DFT results

crystal  case  functional  remark  absolute IR intensity A per cell (E-field perpendicular to the surface) [km/mol]
α-cristobalite SiO2(101) with 4.9 single silanols per nm²  band of the bend of OH bonded to Hf (mixed with the torsion of OH bonded to Hf; one mode per cell) at the reacting site after the step O-HfBr3* + H2O → O-HfBr2(OH)* + HBr (earlier: HfBr4 binds at O-H and loses Br as HBr), 1.6 nm² cell  PBEsol  not checked against measurements; the product may have lower forms; less sure, as it couples to atoms that were held  37